DFT results

bare (111) surface of bixbyite In2O3, band of the Mo-Cl stretch of Cl bonded to Mo (one mode per cell) at the reacting site after the step MoO2Cl2 → MoO2Cl* + Cl*, slab model with a cell area of 1.8 nm²; rev-vdW-DF2 (remark: not checked against measurements; other bonds also changed, which the equation doesn't show; the product may have lower forms); IIR per cell (E ⊥ surface): 64 km/mol
amorphous Ga2O3, one triplet O2 molecule, at one cell's lowest site, centred 2.59 Å from the nearest atom of the undisturbed glass, closest contact O to O 2.58 Å; rev-vdW-DF2 on r2SCAN+rVV10 geometries (remark: not checked against measurements; a learned potential made the glass; the search can miss sites where the gas takes an electron or reacts); energy of solution from the gas phase (negative if energetically favourable): 0.13 eV
alpha-Al2O3 (R-3c), Cl on O's site next to N on O's site, charge +1, spin 1/2, about C1 symmetry, nucleus: Al with 5 O at 1.85 to 2.00 Å and 1 N at 1.91 Å, 1.91 Å from the atom with the most spin; HSE; ²⁷Al nuclear quadrupole coupling constant (NQCC): -5.52 MHz; EFG asymmetry parameter η: 0.66; Voronoi spin population of the atom: 0.003 electrons; net s-electron spin within the atom's projector augmented-wave sphere: -0.002 electrons; Np↑ − Np↓ in the atom's PAW sphere: -0.002 electrons; Nd↑ − Nd↓ in the atom's PAW sphere: 0.002 electrons
gas-phase ligand-exchange reaction SnH2(CH3)2 + AlH3 → SnH3(CH3) + AlH2(CH3); ωB97M-V//ωB97X-D3(BJ); κ_Eckart (highest TS, 100 °C): 1; κ_Eckart (highest TS, 200 °C): 1; κ_Eckart (highest TS, 300 °C): 1; κ_Eckart (highest TS, 400 °C): 1
monoclinic HfO2 (P21/c), Lu on Hf's site next to Nb on Hf's site, charge -1, spin 1/2, about C1 symmetry, nucleus: O with 1 Nb at 2.02 Å and 2 Hf at 2.07 to 2.12 Å, 2.02 Å from the atom with the most spin; r2SCAN on HSE06 geometries (remark: the sign means little, as η is near 1); ¹⁷O quadrupolar coupling constant CQ: -1.41 MHz
Ge atom occupying an W site in amorphous W2C, mean of the per-site values; r²SCAN (remark: not checked against measurements; a learned potential made the glass; only 2 sites gave a value; sites were chosen for an easy hop of the host's atom); jump barrier into an adjacent tungsten vacancy: 0.59 eV
InMe3 adsorbed on bare anatase TiO2(001), adsorbed as the whole molecule, 0.78 per square nanometre; RPBE-D3//r2SCAN+rVV10 (remark: not checked against measurements; partly dissociated, with a bond stretched by over 18%; the real surface's reconstruction is left out; the surface is metastable, as it has a lower form; at best metastable, as a reacted form is lower in r2SCAN+rVV10; a bond of the surface opens); adsorbate binding energy Eb (more negative = stronger binding): -1.57 eV
reaction Ru(acac)2(CO)2* + O* → Ru(acac)2(CO)* + CO2* on Ru(10-11), acac: acetylacetonate; harmonic transition-state theory on RPBE//rev-vdW-DF2 (remark: the barrier may be far too high, as the path may not begin at the reactant's lowest pose; only an estimate, as no saddle converged); base-10 logarithm of the per-site forward rate constant in s⁻¹ at 200 °C and unit coverages: -3.2; base-10 logarithm of the per-site forward rate constant in s⁻¹ at 300 °C and unit coverages: -0.2; base-10 logarithm of the per-site forward rate constant in s⁻¹ at 400 °C and unit coverages: 1.9; log10 of the backward rate constant in site⁻¹ s⁻¹ at 300 °C and unit coverages: 4.1
AlCl3 adsorbed on Al-terminated θ-CuAl2(001) precovered with 3.8 (Cp) per nm², periodic surface cell of 1.83 square nanometres; RPBE//rev-vdW-DF2 (remark: the same calculation in rev-vdW-DF2 missed its lab check on clean surfaces; the surface itself rearranges; the search may have missed a lower arrangement of the layer); adsorption energy ΔE_ads (exothermic negative): -0.47 eV
adsorbate-free GaP(110), etch step (*F)(*PH)GaF2 → the surface without it + GaF3(g) (GaF3 leaving; once the site has reacted with 3 HF), in-plane supercell area: 1.25 nm2; rev-vdW-DF2//r2SCAN+rVV10 (remark: not checked against measurements; it's only for a move to another site); energy change of the surface reaction up to the adsorbed products, without desorption: 0.04 eV
F diffusion along the Σ17 (530)[001] symmetric tilt grain boundary in bcc W; GGA-PBEsol (remark: the same calculation in r2SCAN missed its lab check); energy of the segregated solute minus that at its most stable site in bulk W: -2.83 eV
the reaction Ti(N(CH3)2)3(Cp)* → Ti(CH3NCH2)(N(CH3)2)2(Cp)* + H* on Si-terminated C54-TiSi2(111) precovered with 3.3 N(CH3)2 per nm², 1.82 nm² cell; harmonic transition-state theory on r2SCAN+rVV10//rev-vdW-DF2 (remark: the same calculation in rev-vdW-DF2 missed its lab check on clean surfaces' barriers; the surface itself rearranges; may be too fast, as any rise to the separated fragments isn't counted); log10 kf(200 °C) in s⁻¹: -3.1; log10 kf(300 °C) in s⁻¹: -0.4; log10 kf(400 °C) in s⁻¹: 1.5; log10 of the reactive sticking coefficient at 300 °C, neglecting site blocking by the layer: -12.7
aqueous etch step in which HF breaks the Si-O bond of the Ga-silicate cluster SiF3-OGa(OH)2(H2O), 3 added explicit waters, c(etchant) = 1 mol/L, associative path instead of the lowest path located; ωB97M-V/C-PCM//B3LYP-D4 (remark: this method missed its lab check; the metal has fewer neighbors than in many solids, so may react far more easily than its film; the metal may hold too few waters; forms with a further bridge, which can be much lower, were left out); Gibbs free energy barrier at 25 °C (largest rise from the reactants or any preceding minimum): 40.7 kJ mol⁻¹
the gas-phase ion-pair formation e⁻ + WO2(OtBu)2 → WO(OtBu)2⁺ + O⁻ + e⁻; B2GP-PLYP-D3(BJ)//ωB97X-D3(BJ) (remark: not checked against measurements); 0 K thermochemical threshold energy: 12.45 eV
Al-doped CdTe (F-43m, 2.3×10²⁰ cm⁻³, 1.56% of Cd sites substituted), regular array of uncharged dopant atoms, r2SCAN+rVV10-optimized cell of the undoped host, spin-orbit effects omitted; LAK on r2SCAN geometries (remark: not checked against measurements); VBM energy of the doped crystal relative to the pristine VBM, after alignment at the host cores: -0.023 eV; remaining spectral weight at the top of the valence band: 97 %; aluminum character of the valence band edge: 0.0 %; doping-induced conduction band edge shift (aligned at the host cores): -0.047 eV; band-unfolding weight of the CBM state: 98 %; fraction of the conduction band edge state on aluminum: 1.4 %
amorphous In-Ga-Zn-O (In:Ga:Zn = 3:2:1), In atom (with a share of the trapped electrons; neighbours O at 2.17, 2.19, 2.19 and 2.36 Å; nearest metal In at 2.88 Å; 2.01 Å from the defect) at an O vacancy holding one H (charge -1; as H on metal; the missing O was bonded to 3 In; nearest metals In at 1.9 Å, In at 2.0 Å, In at 2.4 Å, In at 3.0 Å and Ga at 3.5 Å); r²SCAN (remark: such values missed their lab check, which had only other elements; a learned potential made the glass; metals trap two of the electrons, and in HSE06 such forms are almost never as stable as charge +1); quadrupole coupling constant C_Q of ¹¹⁵In: -237 MHz; EFG asymmetry parameter η: 0.71
HCl/Cu2O(111) (9.7 molecules nm⁻² adsorbed on the clean surface), in-plane supercell area: 1.24 nm2; r2SCAN+rVV10 (remark: a rebuilt layer, which a real surface needn't reach); number of severed backbonds in the slab cell: 35
the aqueous oxidation of the Ge-Ge bond of GeH2(OH)-GeH3 (a cluster model of germanium) by H2O2 with HF, 3 further explicit waters, etchant at 1 mol/L, its parts already together, multistep oxidation; r2SCAN-D4/SMD//B3LYP-D4 (remark: this method missed its lab check); ΔGRC relative to isolated reactants (T = 25 °C): 12.5 kJ mol⁻¹; ΔG(INT) vs. separated reactants (adduct, 25 °C): 23.9 kJ mol⁻¹; Gibbs energy of the second transition state relative to the separated reactants (Ge-F forms, Ge-O forms, Ge-Ge breaks, O-O breaks and H transfer, 25 °C): 74.1 kJ/mol; Gibbs free energy of the product complex relative to the separated reactants at 25 °C: -363.1 kJ mol⁻¹
reaction Si3H8* → SiH3SiH2* + SiH3* on Ru/Si-terminated CsCl-type RuSi(110) precovered with 2.1 tmm per nm², 0.97 nm² cell, tmm: trimethylenemethane; harmonic transition-state theory on rev-vdW-DF2 (remark: this method missed its lab check on clean surfaces' barriers; an adsorbate has partly split; it may split as it lands; the barrier may be far too high, as the path may not begin at the reactant's lowest pose; the layer rearranges into a higher form than its reference, and a lower one may exist); log10 kf(200 °C) in s⁻¹: -7.1; log10 kf(300 °C) in s⁻¹: -3.4; log10 kf(400 °C) in s⁻¹: -0.8
hydroxylated hexagonal La2O3(0001), with 10.0 OH per nm², F atom (bonded to 3 La of the surface) of reacted F2 (split into 2 × F (on La)), coverage 0.83 per nm²; r2SCAN on r2SCAN+rVV10 geometries (remark: one of several forms of this termination; the surface is metastable, as it has a lower form; other products may be lower; a little less sure, as it converged slowly); final-state partial charge on F from Bader analysis, including the charge of the core hole: -0.04 e; adsorbate's uptake of Bader electrons in response to core ionisation (overstates the charge transfer): 0.21
the gas-phase protolysis B(CH3)(OCH3)2 + CH3OH → B(OCH3)3 + CH4; transition-state theory with Eckart tunneling on ωB97M-V//ωB97X-D3(BJ) (remark: this method missed its lab check on rates); log10 of the high-pressure-limit rate constant (cm³ molecule⁻¹ s⁻¹) at 100 °C: -33.6; log10 of the high-pressure-limit rate constant (cm³ molecule⁻¹ s⁻¹) at 200 °C: -29.8; log10 of the high-pressure-limit rate constant (cm³ molecule⁻¹ s⁻¹) at 300 °C: -27.2; log10 of the high-pressure-limit rate constant (cm³ molecule⁻¹ s⁻¹) at 400 °C: -25.3
zinc-blende GaAs (F-43m), Mo migration by the interstitial mechanism, path: the lowest for long-range travel, charge 0; r²SCAN (remark: a change of spin could lower the barrier); E_mig: 1.24 eV
amorphous In-Ga-O with In:Ga = 1:1, In atom (bonded to 5 O at 2.07 to 2.22 Å), defect-free quenched configuration #5; LAK on r2SCAN geometries (remark: such values missed their lab check, which had only other elements; a learned potential made the glass); quadrupole coupling constant C_Q of ¹¹⁵In: 181 MHz
interstitial H in amorphous In-Al oxide (In:Al = 2:1); HISS (remark: a learned potential made the glass; not checked against measurements; leaves out levels buried in the valence band; some of its traps are shallow in r2SCAN, and may ionise in a larger cell); standard deviation over sites of the occupied Kohn-Sham defect level, charge -1, hydroxyl beside two trapped electrons: 0.57 eV
OH on acac-precovered Rh(211) (1.7 acac/nm²), 1.78 nm² cell, acac: acetylacetonate; rev-vdW-DF2; shortest adsorbate-to-substrate O–Rh bond distance: 2.05 Å; length of the O–H bond in the adsorbed state: 0.99 Å
amorphous In-Ga-O with In:Ga = 3:1, In atom (bonded to 6 O; 3.91 Å from the defect) at an O vacancy (charge 0; the missing O was bonded to 3 In and 1 Ga; nearest metals In at 1.5 Å, In at 2.4 Å, Ga at 2.5 Å, In at 2.6 Å and In at 2.8 Å); r²SCAN (remark: such values missed their lab check, which had only other elements; a learned potential made the glass; it may ionize in a larger cell; includes a lasting rearrangement of the glass; the sign means little, as η is near 1); quadrupole coupling constant C_Q of ¹¹⁵In: -164 MHz; EFG asymmetry parameter η: 0.99
Al/Ru-terminated RuAl(110) with adsorbed CH3CHCH2; optB88-vdW//rev-vdW-DF2 (remark: the same calculation in rev-vdW-DF2 missed its lab check on binding energies); adsorption free energy in the harmonic approximation at 200 °C and 10 Pa: 0.01 eV; adsorption free energy in the harmonic approximation at 300 °C and 10 Pa: 0.28 eV; adsorption free energy in the harmonic approximation at 400 °C and 10 Pa: 0.54 eV
cubic yttrium oxide (Ia-3, No. 206), Zr_{Y}-Ca_{Y} pair, charge 0, on the Y site with 6 O at 2.28 Å and the Y site with 6 O at 2.25 to 2.33 Å, atom: O with 1 Zr at 2.06 Å, 2 Y at 2.28 to 2.37 Å and 1 Ca at 2.46 Å, 2.1 Å from the defect; r2SCAN ΔSCF (remark: such values missed their lab check); O 1s core-level shift (CLS) referenced to the ideal bulk crystal: 0.16 eV; O 1s BE shift due to initial-state effects, relative to the perfect lattice: 0.23 eV; final-state term of the O 1s CLS (referenced to the defect-free bulk): -0.07 eV
third transition state in the aqueous cleavage of the Si-C bond of Si(OH)F2-CH2SiH3 (a cluster model of SiC or SiCO) by two HF, 3 further explicit waters, etchant at 1 mol/L, its parts already together, associative path; at this point: Si-C breaks and 3 H transfers; B3LYP-D4/C-PCM; length of the Si–C bond to the leaving group: 2.077 Å; abs(ν_imag): 1233 cm-1
CH2CH2I on acac-precovered Ir(111) (3.1 acac/nm²), 1.61 nm² cell, acac: acetylacetonate; rev-vdW-DF2 (remark: the layer rearranges into a higher form than its reference, and a lower one may exist; an adsorbed state may be short-lived; the layer has a lower arrangement that the search missed; the search may have missed a lower arrangement of the layer); shortest adsorbate-to-substrate C–Ir bond distance: 2.14 Å; d_max(C-H) within the adsorbate: 1.10 Å; d(C–C) in the adsorbate: 1.48 Å; length of the C–I bond in the adsorbed state: 2.31 Å
CH3CH(CH3)OH adsorbed on Mo(110) precovered with 2.9 (CH3)3CN per nm², 1.75 nm² cell; r2SCAN+rVV10//rev-vdW-DF2 (remark: the same calculation in rev-vdW-DF2 missed its lab check on clean surfaces); adsorption energy ΔE_ads (exothermic negative): -0.59 eV
α-PdCl2(110), ligand transfer Cl* + Zn(C2H5)2 → C2H5* + ZnCl(C2H5), which hands C2H5 to a top Pd atom (originally bonded to 4 Cl), 1.55 nm² cell; r2SCAN+rVV10; product-state length of the new C-Pd bond: 2.01 Å